Calculated properties

Crystal & Space group & Case & Theory & Remark & Result \\
\hline
CrMoCN & P3m1, trigonal & - & MACE-MPA-0 (machine-learned potential) & - & lowest ω$_{opt}$(Γ) (< 0 if imaginary) 104.0 cm-1 \\
BaYBi & I4/mmm & (100) surface, 4.9 Å film & DFT (PBEsol) & - & density of states within about 0.2 eV of the Fermi energy 1.772 states/eV per atom \\
Fe$_{2}$Ni$_{5}$(001) surface & C2/c, monoclinic & t$_{film}$ = 12.7 Å & DFT (PBEsol) & - & density of states within about 0.2 eV of the Fermi energy 1.106 states/eV per atom; spin polarization near E$_{F}$ -69.88 %; highest spin magnetic moment among all atomic sites 3.009 μ_B \\
ordered Mg$_{1.5}$Zn$_{0.5}$Au & P4/mmm, tetragonal & Hg at the Au position, 1 out of 16 & AM05 & - & density of states within about 0.4 eV of the Fermi energy 0.299 states/eV per atom \\
CuZnP$_{2}$O$_{7}$ & C2, monoclinic & neutral Cu antisite on the P site, periodic cell with 33 atoms & r2SCAN+D4 & - & net spin magnetic moment per cell 5 μ_B; highest spin magnetic moment among all atomic sites 0.982 μ_B \\
Au$_{2}$Ag & I4/mmm, tetragonal & neutral B interstitial, in the silver-rich limit, using a cell of 27 atoms & SevenNet-l3i5 (machine-learned potential) & - & defect formation enthalpy ΔH$_{f}$ 1.12 eV \\
palladium silicide(110) surface & Fm$\bar{3}$m, cubic & t$_{film}$ = 12.0 Å & HISS & - & density of states within about 0.2 eV of the Fermi energy 0.235 states/eV per atom \\
WPt8 & I4/mmm & (001) surface, 3.9 Å film & WC & doubtful: it includes the strain energy of another functional's geometry & surface formation energy 2.56 J/m2 \\